Relaxed structures from a DFT study of N2O adsorbed on hydroxylated monoclinic HfO2(001), with 7.6 bridging OH per nm²

They can include metastable forms and reference structures, such as a clean host or a free molecule. Learned potentials proposed many of the starting structures, and made any amorphous part.

A slab (H16Hf32N2O73), relaxed in r2SCAN+rVV10 with the first 36 atoms held:
123
Lattice="10.179 0 0 0 10.3684 0 0 0 28" pbc="T T F"
H 3.292 1.962 5
H 8.381 1.962 5.001
H 3.289 7.146 5
H 8.379 7.145 5
O 3.831 1.323 5.473
O 8.92 1.323 5.473
O 3.829 6.508 5.472
O 8.919 6.507 5.472
H 0.565 0.193 5.641
H 5.654 0.192 5.641
H 0.564 5.377 5.64
H 5.653 5.374 5.643
O 4.339 3.885 5.775
O 9.429 3.885 5.775
O 4.34 9.069 5.774
O 9.429 9.069 5.774
O 1.188 0.791 6.1
O 6.277 0.791 6.099
O 1.187 5.975 6.099
O 6.276 5.973 6.1
Hf 2.993 4.966 6.691
Hf 8.083 4.966 6.691
Hf 2.994 10.15 6.691
Hf 8.083 10.15 6.691
Hf 5.069 2.405 6.925
Hf 10.159 2.406 6.925
Hf 5.069 7.59 6.924
Hf 10.158 7.59 6.924
O 1.733 3.438 7.218
O 6.823 3.437 7.218
O 1.733 8.621 7.218
O 6.823 8.621 7.218
O 3.591 1.225 8.029
O 8.681 1.225 8.029
O 3.591 6.409 8.028
O 8.681 6.409 8.028
O 4.032 3.886 8.314
O 9.125 3.887 8.312
O 4.034 9.072 8.312
O 9.124 9.072 8.311
O 0.814 1.644 8.835
O 5.904 1.644 8.836
O 0.816 6.827 8.836
O 5.903 6.83 8.835
Hf 2.461 2.773 9.205
Hf 7.554 2.771 9.201
Hf 2.463 7.955 9.203
Hf 7.552 7.956 9.201
Hf 4.698 0.218 9.656
Hf 9.788 0.217 9.655
Hf 4.7 5.402 9.654
Hf 9.793 5.4 9.657
O 6.391 4.262 9.938
O 1.298 9.443 9.946
O 6.387 9.445 9.943
O 1.3 4.258 9.954
O 3.128 1.33 10.598
O 8.22 1.327 10.597
O 3.128 6.51 10.6
O 8.222 6.511 10.596
O 3.622 3.843 10.885
O 8.717 3.836 10.875
O 3.62 9.022 10.878
O 8.71 9.024 10.874
O 0.365 0.903 11.531
O 5.444 0.9 11.538
O 0.361 6.084 11.54
O 5.452 6.081 11.529
Hf 7.146 4.944 11.814
Hf 2.06 4.952 11.833
Hf 2.057 10.132 11.817
Hf 7.141 10.13 11.818
Hf 4.286 2.406 12.274
Hf 9.383 2.398 12.272
Hf 4.29 7.575 12.272
Hf 9.366 7.582 12.269
O 0.875 3.497 12.631
O 5.962 3.492 12.605
O 0.857 8.694 12.621
O 5.95 8.684 12.615
O 2.711 1.281 13.172
O 7.808 1.277 13.167
O 2.711 6.473 13.179
O 7.789 6.46 13.166
O 8.267 3.942 13.432
O 3.179 9.123 13.445
O 8.255 9.127 13.436
O 3.183 3.963 13.467
O 10.097 1.748 14.278
O 4.995 1.769 14.264
O 4.988 6.943 14.262
O 10.062 6.958 14.257
Hf 6.772 2.756 14.527
Hf 1.659 7.938 14.526
Hf 6.758 7.941 14.544
Hf 1.679 2.767 14.554
Hf 3.759 0.212 14.767
Hf 8.829 0.208 14.79
Hf 3.734 5.422 14.841
Hf 8.827 5.398 14.785
O 0.471 4.399 15.319
O 5.576 4.372 15.291
O 5.598 9.614 15.295
O 0.474 9.592 15.355
H 1.113 10.284 15.641
O 2.398 1.266 15.723
O 7.478 1.287 15.715
H 1.098 5.072 15.686
O 2.242 6.411 15.686
O 7.49 6.482 15.718
H 6.216 10.24 15.73
H 6.173 4.953 15.802
O 2.964 8.98 15.943
O 2.915 3.836 16.027
O 8.001 3.845 15.99
O 8.01 9.029 15.998
H 3.489 3.183 16.436
H 8.545 8.371 16.448
H 8.541 3.201 16.455
H 2.627 9.132 16.829
O 4.606 6.201 17.149
N 3.834 6.747 17.867
N 3.123 7.261 18.561

A slab (H16Hf32N2O73), relaxed in r2SCAN+rVV10 with the first 36 atoms held:
123
Lattice="10.179 0 0 0 10.3684 0 0 0 28" pbc="T T F"
H 3.292 1.962 5
H 8.381 1.962 5.001
H 3.289 7.146 5
H 8.379 7.145 5
O 3.831 1.323 5.473
O 8.92 1.323 5.473
O 3.829 6.508 5.472
O 8.919 6.507 5.472
H 0.565 0.193 5.641
H 5.654 0.192 5.641
H 0.564 5.377 5.64
H 5.653 5.374 5.643
O 4.339 3.885 5.775
O 9.429 3.885 5.775
O 4.34 9.069 5.774
O 9.429 9.069 5.774
O 1.188 0.791 6.1
O 6.277 0.791 6.099
O 1.187 5.975 6.099
O 6.276 5.973 6.1
Hf 2.993 4.966 6.691
Hf 8.083 4.966 6.691
Hf 2.994 10.15 6.691
Hf 8.083 10.15 6.691
Hf 5.069 2.405 6.925
Hf 10.159 2.406 6.925
Hf 5.069 7.59 6.924
Hf 10.158 7.59 6.924
O 1.733 3.438 7.218
O 6.823 3.437 7.218
O 1.733 8.621 7.218
O 6.823 8.621 7.218
O 3.591 1.225 8.029
O 8.681 1.225 8.029
O 3.591 6.409 8.028
O 8.681 6.409 8.028
O 4.034 3.887 8.312
O 9.124 3.887 8.311
O 4.033 9.071 8.314
O 9.125 9.072 8.311
O 0.816 1.643 8.836
O 5.903 1.644 8.835
O 0.815 6.827 8.834
O 5.904 6.828 8.836
Hf 2.463 2.772 9.203
Hf 7.552 2.771 9.201
Hf 2.461 7.956 9.204
Hf 7.553 7.955 9.202
Hf 4.699 0.218 9.655
Hf 9.792 0.216 9.657
Hf 4.698 5.402 9.655
Hf 9.788 5.401 9.654
O 1.296 4.258 9.947
O 6.386 4.258 9.945
O 6.391 9.447 9.94
O 1.3 9.443 9.952
O 3.129 1.327 10.599
O 8.221 1.326 10.597
O 3.128 6.512 10.598
O 8.219 6.51 10.596
O 3.621 3.838 10.875
O 8.709 3.838 10.874
O 3.624 9.024 10.884
O 8.716 9.021 10.875
O 0.362 0.901 11.539
O 5.451 0.9 11.533
O 0.363 6.089 11.531
O 5.446 6.083 11.535
Hf 2.056 4.949 11.819
Hf 7.143 4.948 11.816
Hf 2.062 10.135 11.83
Hf 7.144 10.129 11.815
Hf 4.284 2.396 12.272
Hf 9.37 2.397 12.27
Hf 4.287 7.585 12.275
Hf 9.385 7.585 12.271
O 0.851 3.512 12.625
O 5.947 3.507 12.625
O 0.872 8.688 12.629
O 5.966 8.668 12.605
O 2.711 1.286 13.176
O 7.792 1.279 13.169
O 2.711 6.469 13.174
O 7.811 6.463 13.167
O 8.256 3.947 13.435
O 3.167 3.95 13.432
O 8.268 9.131 13.434
O 3.184 9.144 13.46
O 4.989 1.764 14.263
O 10.065 1.767 14.27
O 5.005 6.934 14.27
O 10.095 6.941 14.275
Hf 1.664 2.76 14.536
Hf 6.761 2.758 14.536
Hf 6.776 7.928 14.529
Hf 1.684 7.95 14.55
Hf 3.741 0.233 14.831
Hf 8.835 0.206 14.787
Hf 3.748 5.392 14.789
Hf 8.842 5.392 14.787
O 0.482 4.4 15.349
O 5.576 4.398 15.337
O 0.483 9.589 15.33
O 5.592 9.576 15.277
H 6.231 10.237 15.625
O 2.307 1.266 15.699
O 7.452 1.262 15.711
O 2.406 6.475 15.722
O 7.486 6.457 15.715
H 1.105 10.239 15.731
H 1.107 5.008 15.794
H 6.201 5.018 15.771
O 2.929 3.826 15.982
O 8.016 3.825 15.988
O 2.933 9.028 16.019
O 8.016 9.016 15.987
H 8.575 3.188 16.44
H 3.459 3.199 16.48
H 3.462 8.355 16.453
H 8.552 8.377 16.463
O 4.708 1.175 17.204
N 5.516 0.64 17.895
N 6.269 0.136 18.553

A slab (H16Hf32N2O73), relaxed in r2SCAN+rVV10 with the first 36 atoms held:
123
Lattice="10.179 0 0 0 10.3684 0 0 0 28" pbc="T T F"
H 3.292 1.962 5
H 8.381 1.962 5.001
H 3.289 7.146 5
H 8.379 7.145 5
O 3.831 1.323 5.473
O 8.92 1.323 5.473
O 3.829 6.508 5.472
O 8.919 6.507 5.472
H 0.565 0.193 5.641
H 5.654 0.192 5.641
H 0.564 5.377 5.64
H 5.653 5.374 5.643
O 4.339 3.885 5.775
O 9.429 3.885 5.775
O 4.34 9.069 5.774
O 9.429 9.069 5.774
O 1.188 0.791 6.1
O 6.277 0.791 6.099
O 1.187 5.975 6.099
O 6.276 5.973 6.1
Hf 2.993 4.966 6.691
Hf 8.083 4.966 6.691
Hf 2.994 10.15 6.691
Hf 8.083 10.15 6.691
Hf 5.069 2.405 6.925
Hf 10.159 2.406 6.925
Hf 5.069 7.59 6.924
Hf 10.158 7.59 6.924
O 1.733 3.438 7.218
O 6.823 3.437 7.218
O 1.733 8.621 7.218
O 6.823 8.621 7.218
O 3.591 1.225 8.029
O 8.681 1.225 8.029
O 3.591 6.409 8.028
O 8.681 6.409 8.028
O 4.033 3.887 8.313
O 9.124 3.887 8.311
O 4.032 9.071 8.314
O 9.125 9.072 8.311
O 0.816 1.643 8.836
O 5.903 1.644 8.834
O 0.814 6.828 8.834
O 5.904 6.829 8.835
Hf 2.464 2.772 9.204
Hf 7.552 2.772 9.2
Hf 2.46 7.957 9.205
Hf 7.554 7.955 9.201
Hf 4.7 0.217 9.655
Hf 9.794 0.216 9.657
Hf 4.698 5.403 9.655
Hf 9.788 5.402 9.654
O 1.298 4.259 9.946
O 6.386 4.261 9.942
O 6.391 9.445 9.939
O 1.3 9.443 9.956
O 3.129 1.327 10.601
O 8.223 1.327 10.596
O 3.127 6.514 10.598
O 8.221 6.511 10.596
O 3.62 3.839 10.878
O 8.709 3.84 10.872
O 3.623 9.028 10.887
O 8.717 9.02 10.876
O 0.362 0.899 11.541
O 5.454 0.899 11.527
O 0.365 6.088 11.531
O 5.445 6.087 11.534
Hf 2.057 4.948 11.818
Hf 7.141 4.948 11.815
Hf 2.062 10.137 11.836
Hf 7.145 10.127 11.814
Hf 4.288 2.39 12.272
Hf 9.367 2.397 12.267
Hf 4.286 7.59 12.275
Hf 9.385 7.584 12.273
O 0.856 3.51 12.62
O 5.948 3.505 12.615
O 0.877 8.681 12.632
O 5.961 8.676 12.606
O 2.711 1.29 13.181
O 7.788 1.276 13.165
O 2.711 6.466 13.174
O 7.809 6.462 13.165
O 3.178 3.939 13.448
O 8.256 3.944 13.433
O 8.267 9.127 13.433
O 3.184 9.151 13.473
O 4.992 1.756 14.253
O 10.056 1.776 14.258
O 4.999 6.941 14.26
O 10.098 6.933 14.278
Hf 1.655 2.753 14.527
Hf 6.763 2.756 14.533
Hf 6.771 7.938 14.527
Hf 1.68 7.954 14.555
Hf 8.825 0.214 14.787
Hf 3.758 5.394 14.769
Hf 8.828 5.394 14.788
Hf 3.732 0.243 14.854
O 5.589 4.411 15.311
O 5.571 9.542 15.291
O 0.467 9.584 15.319
O 0.469 4.409 15.357
H 1.109 5.103 15.638
O 2.231 1.227 15.683
O 7.487 1.301 15.719
O 2.396 6.449 15.723
O 7.479 6.471 15.716
H 1.095 10.257 15.687
H 6.208 5.03 15.753
H 6.159 10.115 15.818
O 2.956 3.795 15.948
O 8.008 3.843 15.995
O 2.913 9.02 16.028
O 7.998 9.03 15.993
H 8.553 3.184 16.43
H 3.48 8.373 16.454
H 8.539 8.386 16.456
H 2.614 3.969 16.829
N 4.64 1.232 17.098
N 4.617 2.155 17.739
O 4.598 3.107 18.422

A slab (H16Hf32N2O73), relaxed in r2SCAN+rVV10 with the first 36 atoms held:
123
Lattice="10.179 0 0 0 10.3684 0 0 0 28" pbc="T T F"
H 3.292 1.962 5
H 8.381 1.962 5.001
H 3.289 7.146 5
H 8.379 7.145 5
O 3.831 1.323 5.473
O 8.92 1.323 5.473
O 3.829 6.508 5.472
O 8.919 6.507 5.472
H 0.565 0.193 5.641
H 5.654 0.192 5.641
H 0.564 5.377 5.64
H 5.653 5.374 5.643
O 4.339 3.885 5.775
O 9.429 3.885 5.775
O 4.34 9.069 5.774
O 9.429 9.069 5.774
O 1.188 0.791 6.1
O 6.277 0.791 6.099
O 1.187 5.975 6.099
O 6.276 5.973 6.1
Hf 2.993 4.966 6.691
Hf 8.083 4.966 6.691
Hf 2.994 10.15 6.691
Hf 8.083 10.15 6.691
Hf 5.069 2.405 6.925
Hf 10.159 2.406 6.925
Hf 5.069 7.59 6.924
Hf 10.158 7.59 6.924
O 1.733 3.438 7.218
O 6.823 3.437 7.218
O 1.733 8.621 7.218
O 6.823 8.621 7.218
O 3.591 1.225 8.029
O 8.681 1.225 8.029
O 3.591 6.409 8.028
O 8.681 6.409 8.028
O 4.034 3.887 8.311
O 9.123 3.887 8.311
O 4.036 9.072 8.311
O 9.122 9.071 8.314
O 0.814 1.645 8.835
O 5.905 1.642 8.835
O 0.815 6.828 8.835
O 5.904 6.827 8.834
Hf 2.464 2.771 9.201
Hf 7.553 2.772 9.202
Hf 2.464 7.955 9.201
Hf 7.551 7.956 9.204
Hf 4.703 0.216 9.657
Hf 9.789 0.218 9.655
Hf 4.699 5.402 9.654
Hf 9.788 5.402 9.655
O 1.297 4.259 9.945
O 6.386 4.258 9.947
O 1.301 9.447 9.94
O 6.39 9.443 9.952
O 3.132 1.326 10.597
O 8.219 1.327 10.599
O 3.13 6.511 10.596
O 8.219 6.513 10.598
O 3.62 3.839 10.874
O 8.711 3.838 10.874
O 3.627 9.021 10.875
O 8.714 9.024 10.884
O 0.362 0.9 11.533
O 5.453 0.901 11.538
O 0.358 6.083 11.534
O 5.454 6.089 11.531
Hf 2.054 4.948 11.816
Hf 7.146 4.949 11.819
Hf 2.055 10.129 11.815
Hf 7.152 10.135 11.829
Hf 4.282 2.397 12.269
Hf 9.375 2.396 12.271
Hf 4.296 7.585 12.271
Hf 9.378 7.585 12.275
O 0.859 3.507 12.624
O 5.941 3.512 12.624
O 0.878 8.669 12.605
O 5.962 8.688 12.629
O 2.704 1.279 13.168
O 7.802 1.286 13.175
O 2.723 6.463 13.167
O 7.802 6.468 13.174
O 3.168 3.947 13.434
O 8.258 3.951 13.432
O 3.18 9.132 13.433
O 8.274 9.144 13.46
O 4.978 1.768 14.269
O 10.081 1.764 14.261
O 5.007 6.941 14.275
O 10.097 6.934 14.269
Hf 1.673 2.758 14.535
Hf 6.756 2.76 14.536
Hf 1.688 7.929 14.529
Hf 6.775 7.95 14.55
Hf 3.748 0.206 14.785
Hf 8.833 0.233 14.83
Hf 3.754 5.392 14.786
Hf 8.84 5.392 14.787
O 0.488 4.398 15.337
O 5.574 4.399 15.349
O 0.504 9.576 15.277
O 5.574 9.588 15.33
H 1.144 10.236 15.625
O 2.365 1.262 15.71
O 7.399 1.266 15.698
O 2.399 6.457 15.713
O 7.499 6.475 15.721
H 6.197 10.238 15.731
H 1.113 5.018 15.77
H 6.198 5.008 15.794
O 2.929 3.825 15.987
O 8.021 3.826 15.981
O 2.928 9.017 15.986
O 8.025 9.029 16.018
H 3.487 3.188 16.439
H 8.55 3.199 16.48
H 3.465 8.379 16.461
H 8.555 8.356 16.453
O 9.805 1.184 17.204
N 0.438 0.658 17.898
N 1.194 0.162 18.558
